Computed values

compound	space group	theory	result
Ca2ScVO6	I4/m	DFT (PBE)	volume 12 Å³/atom
rhombohedral HfFe₂BaO₆	R3̄c, No. 167	PBE+U	largest spin moment on one atom 4.250 μB